Computed values

* Zr3InN (Cmcm), P substituting for N, 1 in 6: HSEsol DOS near EF (about ±0.4 eV) 0.415 states/eV per atom
* distrontium stannate (Cmce), rhenium replacing tin, 1/4 substitution: DFT-PBEsol theoretical HOMO-LUMO gap 0.630 eV
* Ta2MoVS8 (Pmm2), neutral S vacancy (Vac_{S}) (next to 1 Mo and 2 Ta), 24 atoms per supercell, pure elements as reference: DFT (r2SCAN) (remark: doubtful: it includes the strain energy of another functional's geometry) formation enthalpy 3.07 eV
* Mo4S5Se2Te (Pm), sheet, 1 layer: rVV10 ΔEf -0.68 eV atom⁻¹